First-principles data

crystal, space group, functional, result, measured
Y5Ge2Sb2, "Cmce, #64", G0W0 from r2SCAN, lifetime of electrons at 2 eV by G0W0 4.3 fs; inelastic mean free path of electrons at 2 eV by G0W0 1.3 nm; inelastic mean free path of electrons at 5 eV by G0W0 0.3 nm; lifetime of holes at 2 eV by G0W0 7.8 fs; inelastic mean free path of holes at 2 eV by G0W0 1.2 nm, -
KHgCl3, "Pnma, #62", r2SCAN+rVV10, energy of formation -1.41 eV/atom, "KHgCl3 (phase not stated): formation enthalpy = -671.1 kJ/mol, or -1.391 eV/atom"